* ScCdSn in Cmmm: r2SCAN meta-GGA optical reflectivity R at 450 nm 56 %, optical reflectivity R at 550 nm 60 %, optical reflectivity R at 633 nm 60 %, optical reflectivity R at 650 nm 61 %
* Ba2Sn6Bi in P-3m1: r2SCAN meta-GGA unscreened free-electron (Drude) plasma energy 4.21 eV, smallest principal value of unscreened ħω_p 3.18 eV, energy of the lowest plasmon mode 11.21 eV, LSPR quality factor −ε′/ε″ (λ = 633 nm) 0.39, solar absorptivity of the opaque material 34 %, visible transmittance T_vis at a film thickness of 10 nm 23 %
* triclinic NaBrCl3 in P1: r²SCAN+rVV10 electron effective mass m* 2.20 m₀
* monoclinic Cr2Mn4Al3C3 in C2/c: r2SCAN meta-GGA computed energy gap 0.00 eV
* TlBaSrYCu2O7 in Pm: HSE06 hybrid DFT largest magnitude of the magnetisation integrated over one Cu-centred atomic sphere 0.68 μB
* monoclinic Tl3GaTh2Te6 in C2/m: r²SCAN+rVV10 Th–Te nearest-neighbor distance 2.98 Å, Ga–Te nearest-neighbor distance 3.19 Å, Tl–Te nearest-neighbor distance 3.36 Å
* orthorhombic Sb2Te in Cmcm: r²SCAN+rVV10 elastic tensor component C11 78.7 GPa, elastic tensor component C12 58.1 GPa, elastic tensor component C13 23.5 GPa, elastic tensor component C22 68.3 GPa, elastic tensor component C23 34.2 GPa, elastic tensor component C33 133 GPa
* triclinic Hg2Tl6Te3 in P-1: r²SCAN+rVV10 N(EF) 0.091 per eV per atom